DFT results

SiH3CH3 adsorbed on Co/Si-terminated CoSi(100) precovered with 0.6 iPr-dad per nm², 1.56 nm² cell, iPr-dad: 1,4-diisopropyl-1,4-diazabutadiene by rev-vdW-DF2 (remark: an adsorbed state may be short-lived; it may split as it lands) -> shortest interfacial Si–Co bond, adsorbate Si to surface Co 2.31 Å, minimum Si-Si bond length between adsorbate and surface 2.73 Å, shortest interfacial H–Co bond, adsorbate H to surface Co 1.50 Å, d(C–H) in the adsorbate 1.10 Å, d(C–Si) in the adsorbate 1.89 Å, longest intra-adsorbate Si-H bond length 1.83 Å
clean p(2×2)-reconstructed Si0.5Ge0.5(100) surface with asymmetric dimers, C atom (in C2H5; bonded to 2 H and C, and to Si of the surface) of reacted GaEt3 (split into C4H10Ga (on Ge) and C2H5 (on Si)), areal coverage of 0.82 per square nanometer by r2SCAN on r2SCAN+rVV10 geometries (remark: one random arrangement of the alloy; other products may be lower) -> Q_Bader of C (ground state) -0.68 e, QTAIM charge of C in the presence of the core hole, including the hole's charge -1.36 e, Bader electrons gained by the adsorbate upon core-hole creation (overestimates the charge transfer) 0.25